crystal	system	method	remark	result
hafnon (HfSiO4)	Ti_Hf-Si_Hf associate, charge +1, spin 1/2, about C1 symmetry, nucleus: Si with 5 O at 1.72 to 1.85 Å and 1 Si at 2.53 Å, part of the defect, 3.05 Å from the atom with the most spin	r2SCAN on HSE06 geometries	the isotropic part lacks core polarization	isotropic ²⁹Si hyperfine parameter A_iso 2.29 MHz; A_dip(²⁹Si) (A∥ = A_iso + 2A_dip) -0.36 MHz
bare (0001) surface of α-Al2O3	Co atom (bonded to 5 C and Co, and to Al of the surface) of intact adsorbed dicobalt hexacarbonyl tert-butylacetylene, adsorbed at a surface density of 0.73 × 10¹⁴ per cm²	r2SCAN ΔSCF on r2SCAN+rVV10 geometries	not checked against measurements; a bond of the surface opens; less sure, as electrons probably drifted into a level that the hole pulls down; less sure for a transition metal in a compound	core-level Co 2p3/2 binding-energy shift (relative to Co bonded to 5 C and Co in gaseous CCTBA) 0.12 eV; final-state (screening) part of the Co 2p3/2 shift (relative to Co bonded to 5 C and Co in gaseous CCTBA) -0.80 eV
CH2CH2OH(ads) on Ru(0001) at a preadsorbed hfac coverage of 1.3 nm⁻²	1.59 nm² cell, hfac: hexafluoroacetylacetonate	rev-vdW-DF2	this method missed its lab check on clean surfaces; the clean surface's cell may differ in width	coverage-induced change in adsorption energy from the clean surface (positive if weaker) -0.39 eV
reaction Co(iPr-amd)2(g) + SiH3CH3(g) → CoSi(s) + 4 CH3CCH(g) + 2 CH3CN(g) + 1/2 C2H4(g) + 8 H2(g) + N2(g)	iPr-amd: N,N'-diisopropylacetamidinate	optB88-vdW//rev-vdW-DF2	this method missed its lab check, putting depositions too far uphill	electronic reaction energy ΔE_r 12.10 eV; thermodynamic driving force as ΔG of reaction at 200 °C, each gas at 1 bar 0.61 eV; thermodynamic driving force as ΔG of reaction at 300 °C, each gas at 1 bar -1.36 eV; thermodynamic driving force as ΔG of reaction at 400 °C, each gas at 1 bar -3.34 eV